Computed values

compound; space group; case; method; result
silver cadmium indium selenide (Ag2Cd5In4Se12); No. 82; -; r2SCAN+rVV10; net spin moment 0.00 μB/atom
intermetallic LaAuSn; No. 186; -; r2SCAN meta-GGA; V/N 26.4 A^3/atom
Cd12Si23C23; No. 156; -; DFT (PBEsol); net spin moment 0.00 μB/atom
Si2OCl2; No. 12; start: r²SCAN; GW (G0W0@r2SCAN); calculated energy gap 2.77 eV
zirconium tin fluoride (ZrSnF6); No. 148; -; r2SCAN meta-GGA; net spin moment 0.00 μB/atom
lithium molybdenum oxide (LiMoO3); No. 14; -; r2SCAN meta-GGA; "mass density 4.76 g/cm^3; energy relative to the most stable decomposition products 67 meV/atom; E_coh per atom 5.34 eV atom⁻¹"
rubidium beryllium fluoride (RbBe2F5); No. 150; -; r2SCAN+rVV10; "mass density 2.99 g/cm^3; energy relative to the most stable decomposition products 5 meV/atom; E_coh per atom 5.09 eV atom⁻¹"
Pb2(BO3)I; No. 150; -; r2SCAN+rVV10; "mass density 6.41 g/cm^3; energy relative to the most stable decomposition products -10 meV/atom; E_coh per atom 4.94 eV atom⁻¹"